First-principles data

r2SCAN+rVV10 predicts that the tetragonal P42/nmc phase of ZrO2 with La on 6.25% of the cation sublattice, 1.56% of O sites vacant for charge compensation and a further 3.12% vacant without compensation (stress-free, one quasi-random Zr30La2O61 cell) (remark: not checked against measurements) has a mean optical dielectric constant of 5.51. HSE06 gives polar orthorhombic (Pca21) ZrO2 with Tm on 12.5% of the cation sites and compensating vacancies on 3.12% of the O sites (stress-free, one quasi-random Zr28Tm4O62 cell) (remark: not checked against measurements; the polar phase is strongly distorted) a mean optical dielectric constant of 4.54.